Q: What does hybrid DFT (HSE06) give for monoclinic FePdSe₄ (space group P2₁/c, no. 14)?
A: The density of states within about 0.4 eV of the Fermi level is 0.473 states/eV per atom.

Q: What does WC give for orthorhombic B₆Nb₅ (space group Cmmm, no. 65) (uniaxially strained by +1.5% along [010])?
A: The density of states within about 0.4 eV of the Fermi level is 0.301 states/eV per atom.

Task: estimate the WC result for Ir2Sn (space group Pnma).
Answer: density of states within about 0.4 eV of the Fermi level 0.563 states/eV per atom

Q: What does DFT (PBEsol) give for rhombohedral Ag₈In₃Sn (space group R3m, no. 160)?
A: The density of states within about 0.4 eV of the Fermi level is 0.337 states/eV per atom.

Q: What does HSE06+D3(BJ) give for triclinic C₂₄H₁₂Cl₄N₄O₂S₈ (space group P1̄, no. 2) (1 GPa)?
A: The density of states within about 0.4 eV of the Fermi level is 0.059 states/eV per atom.

Task: estimate the vdW-DF-C09 result for Ni2In-type Mn₂Sn (spin-unpolarized).
Answer: density of states within about 0.4 eV of the Fermi level 2.208 states/eV per atom

Task: estimate the DFT (r2SCAN) result for monoclinic Ir₈Ni₃ (space group C2/m, no. 12) (uniaxially strained by -0.75% along [001]).
Answer: density of states within about 0.4 eV of the Fermi level 1.147 states/eV per atom, energy relative to the unstrained cell 0.813 meV/atom and uniaxial stress, positive in tension -2.484 GPa

Q: What does vdW-DF3-opt2 give for trigonal Al₄In₂N₅Sb (space group P3m1, no. 156)?
A: The density of states within about 0.4 eV of the Fermi level is 0.119 states/eV per atom.

Q: What does DFT (PBEsol) give for NiPd8In5 (space group Amm2)?
A: The density of states within about 0.4 eV of the Fermi level is 0.453 states/eV per atom.

Q: What does r2SCAN+D3(BJ) give for TiV3Te8 (space group R-3m) (spins 120° order)?
A: The density of states within about 0.4 eV of the Fermi level is 0.600 states/eV per atom, the largest spin moment on one atom is 1.517 μB and the energy relative to the parallel start is 59.48 meV per V atom.

Q: What does DFT (LDA) give for monoclinic C₈NbSi₄TaW₂ (space group Cm, no. 8)?
A: The density of states within about 0.4 eV of the Fermi level is 0.347 states/eV per atom.

Task: estimate the DFT (r2SCAN) result for Co4SSe3 (space group Pmn21).
Answer: density of states within about 0.4 eV of the Fermi level 0.587 states/eV per atom

Q: What does hybrid DFT (HSE06) give for Ba6Re2N6O (space group R-3) (+1.6% biaxial strain in the (0001) plane)?
A: The density of states within about 0.4 eV of the Fermi level is 0.397 states/eV per atom and the largest spin moment on one atom is 0.092 μB.

Task: estimate the hybrid DFT (HSE06) result for IrCo2AgAl4 (space group C2).
Answer: density of states within about 0.4 eV of the Fermi level 0.312 states/eV per atom

Q: What does optB88-vdW give for trigonal CoIr₂PtSi₂ (space group P3m1, no. 156)?
A: The density of states within about 0.4 eV of the Fermi level is 0.654 states/eV per atom, the spin polarisation near the Fermi level is -34.62 % and the largest spin moment on one atom is 1.207 μB.

Task: estimate the DFT (PBEsol) result for monoclinic Hf₂IrO₈Ti (space group C2/m, no. 12).
Answer: density of states within about 0.4 eV of the Fermi level 0.366 states/eV per atom, spin polarisation near the Fermi level -31.65 % and largest spin moment on one atom 0.575 μB

Task: estimate the HISS result for tetragonal Ir₃Mn (space group I4/mmm, no. 139) (parallel spin configuration).
Answer: density of states within about 0.4 eV of the Fermi level 0.430 states/eV per atom, spin polarisation near the Fermi level 18.25 % and largest spin moment on one atom 4.205 μB

Q: What does GAM give for Ti2Ta3Si4 (space group P21/c)?
A: The density of states within about 0.4 eV of the Fermi level is 0.431 states/eV per atom.

Task: estimate the hybrid DFT (HSE06) result for Mo2TiVO8 (space group Cmmm) (remark: not the ground state).
Answer: density of states within about 0.4 eV of the Fermi level 0.120 states/eV per atom, spin polarisation near the Fermi level 41.65 % and largest spin moment on one atom 1.537 μB

Q: What does PBEsol+SOC give for Co2In3MnS8 (space group R-3m)?
A: The density of states within about 0.4 eV of the Fermi level is 0.576 states/eV per atom, the largest spin moment on one atom is 3.545 μB and the largest orbital moment on one atom, in size is 0.196 μB.

Task: estimate the rev-vdW-DF2 result for monoclinic Mo₂Se₈SnZr (space group P2/m, no. 10) (1 GPa).
Answer: density of states within about 0.4 eV of the Fermi level 0.464 states/eV per atom

Task: estimate the DFT (PBEsol) result for tetragonal NbO (space group I4̄m2, no. 119).
Answer: density of states within about 0.4 eV of the Fermi level 0.660 states/eV per atom

Task: estimate the BEEF-vdW result for hexagonal Co₆Si₄Ti (space group P6̄m2, no. 187).
Answer: density of states within about 0.4 eV of the Fermi level 0.761 states/eV per atom

Q: What does DFT (r2SCAN) give for InGeTe2 (space group P4/mmm)?
A: The density of states within about 0.4 eV of the Fermi level is 0.392 states/eV per atom and the energy relative to the R-3m order is 11.17 meV/atom.